DFT results

When a polycrystalline fcc Au interconnect with a 1 nm non-conducting liner (trench twice as deep as wide, 295 K, diffuse walls, no grain boundaries) is calculated with r²SCAN + a Boltzmann-Landauer line model (remark: not checked against measurements; some of the line model's inputs missed their lab checks; the functionals differ widely on the bulk resistivity), the linear resistance (R per unit length) of the line in a 12 nm wide trench is 376 Ω/μm.

We ran PBEsol + a Boltzmann-Landauer line model on a polycrystalline fcc Ag interconnect line with no liner (2:1 depth:width trench, 295 K, diffuse surface scattering, grain length = wire width) (remark: not checked against measurements; some of the line model's inputs missed their lab checks; the grain boundaries' resistance may not be converged; the grain boundaries' resistance may depend on the cell) and found that its linear resistance (R per unit length) of the line in a 8 nm wide trench is 903 Ω/μm, its linear resistance (R per unit length) of the line in a 10 nm wide trench is 479 Ω/μm, its linear resistance (R per unit length) of the line in a 15 nm wide trench is 154 Ω/μm, its linear resistance (R per unit length) of the line in a 20 nm wide trench is 69.9 Ω/μm and its linear resistance (R per unit length) of the line in a 50 nm wide trench is 6.32 Ω/μm.

We ran LAK + a Boltzmann-Landauer line model on a polycrystalline hcp Ru interconnect line with a 1 nm nonconducting liner (trench twice as deep as wide, 295 K, diffuse walls, grain length a third of the conductor's width) (remark: not checked against measurements; some of the line model's inputs missed their lab checks; the functionals differ widely on the bulk resistivity; the grain boundaries' resistance may not be converged) and found that its linear resistance (R per unit length) of the line in a 12 nm wide trench is 1460 Ω/μm.

When a polycrystalline bcc Mo interconnect line with a 0.5 nm nonconducting liner (2:1 depth:width trench, 295 K, diffuse surface scattering, grain length = wire width) is calculated with r²SCAN + a Boltzmann-Landauer line model (remark: not checked against measurements; some of the line model's inputs missed their lab checks; the grain boundaries' resistance may not be converged), the linear resistance (R per unit length) of the line in a 8 nm wide trench is 2300 Ω/μm, the linear resistance (R per unit length) of the line in a 10 nm wide trench is 1180 Ω/μm, the linear resistance (R per unit length) of the line in a 15 nm wide trench is 367 Ω/μm, the linear resistance (R per unit length) of the line in a 20 nm wide trench is 167 Ω/μm and the linear resistance (R per unit length) of the line in a 50 nm wide trench is 16.5 Ω/μm.

We ran r²SCAN + a Boltzmann-Landauer line model on a polycrystalline bcc W interconnect line with no liner (2:1 depth:width trench, 295 K, diffuse surface scattering, grain length = wire width) (remark: not checked against measurements; some of the line model's inputs missed their lab checks) and found that its linear resistance (R per unit length) of the line in a 8 nm wide trench is 2510 Ω/μm, its linear resistance (R per unit length) of the line in a 10 nm wide trench is 1330 Ω/μm, its linear resistance (R per unit length) of the line in a 15 nm wide trench is 430 Ω/μm, its linear resistance (R per unit length) of the line in a 20 nm wide trench is 197 Ω/μm and its linear resistance (R per unit length) of the line in a 50 nm wide trench is 18.3 Ω/μm.

When a polycrystalline CsCl-type RuAl interconnect line with no liner (2:1 depth:width trench, 295 K, diffuse surface scattering, grain length = wire width) is calculated with r²SCAN + a Boltzmann-Landauer line model (remark: not checked against measurements; some of the line model's inputs missed their lab checks; the grain boundaries' resistance may not be converged; a grain boundary is taken without spin, though a magnetic state lies lower; another form of a grain boundary would change it), the linear resistance (R per unit length) of the line in a 8 nm wide trench is 2390 Ω/μm, the linear resistance (R per unit length) of the line in a 10 nm wide trench is 1290 Ω/μm, the linear resistance (R per unit length) of the line in a 15 nm wide trench is 429 Ω/μm, the linear resistance (R per unit length) of the line in a 20 nm wide trench is 201 Ω/μm and the linear resistance (R per unit length) of the line in a 50 nm wide trench is 20.8 Ω/μm.

When a CsCl-structured polycrystalline NiAl metallization line with a 1 nm insulating liner (2:1 depth:width trench, 295 K, diffuse surface scattering, grain length = wire width) is calculated with PBEsol + a Boltzmann-Landauer line model (remark: not checked against measurements; some of the line model's inputs missed their lab checks; the grain boundaries' resistance may not be converged; the grain boundaries' resistance may depend on the cell), the linear resistance (R per unit length) of the line in a 8 nm wide trench is 2940 Ω/μm, the linear resistance (R per unit length) of the line in a 10 nm wide trench is 1410 Ω/μm, the linear resistance (R per unit length) of the line in a 15 nm wide trench is 409 Ω/μm, the linear resistance (R per unit length) of the line in a 20 nm wide trench is 181 Ω/μm, the linear resistance (R per unit length) of the line in a 50 nm wide trench is 17.0 Ω/μm and the linear resistance (R per unit length) of the line in a 12 nm wide trench is 796 Ω/μm.

We ran PBEsol + a Boltzmann-Landauer line model on a polycrystalline fcc Al interconnect line with a 1 nm nonconducting liner (trench twice as deep as wide, 295 K, diffuse walls, grains as long as the conductor is wide) (remark: not checked against measurements; some of the line model's inputs missed their lab checks) and found that its linear resistance (R per unit length) of the line in a 8 nm wide trench is 1510 Ω/μm, its linear resistance (R per unit length) of the line in a 10 nm wide trench is 716 Ω/μm, its linear resistance (R per unit length) of the line in a 15 nm wide trench is 203 Ω/μm, its linear resistance (R per unit length) of the line in a 20 nm wide trench is 88.0 Ω/μm, its linear resistance (R per unit length) of the line in a 50 nm wide trench is 7.89 Ω/μm and its linear resistance (R per unit length) of the line in a 12 nm wide trench is 401 Ω/μm.

When a polycrystalline fcc Cu interconnect line with a 2 nm nonconducting liner (trench twice as deep as wide, 295 K, diffuse walls, grains as long as the conductor is wide) is calculated with r²SCAN + a Boltzmann-Landauer line model (remark: not checked against measurements; some of the line model's inputs missed their lab checks; the grain boundaries' resistance may not be converged; the grain boundaries' resistance may depend on the cell), the linear resistance (R per unit length) of the line in a 10 nm wide trench is 1080 Ω/μm, the linear resistance (R per unit length) of the line in a 15 nm wide trench is 239 Ω/μm, the linear resistance (R per unit length) of the line in a 20 nm wide trench is 92.7 Ω/μm and the linear resistance (R per unit length) of the line in a 50 nm wide trench is 6.74 Ω/μm.

When a polycrystalline C11b WSi2 interconnect line with a 0.5 nm nonconducting liner (2:1 depth:width trench, 295 K, diffuse surface scattering, grain length = wire width) is calculated with LAK + a Boltzmann-Landauer line model (remark: not checked against measurements; some of the line model's inputs missed their lab checks; the grain boundaries' resistance may depend on the cell; the grain boundaries' resistance may not be converged; another form of a grain boundary would change it), the linear resistance (R per unit length) of the line in a 8 nm wide trench is 30900 Ω/μm, the linear resistance (R per unit length) of the line in a 10 nm wide trench is 15000 Ω/μm, the linear resistance (R per unit length) of the line in a 15 nm wide trench is 4200 Ω/μm, the linear resistance (R per unit length) of the line in a 20 nm wide trench is 1740 Ω/μm and the linear resistance (R per unit length) of the line in a 50 nm wide trench is 117 Ω/μm.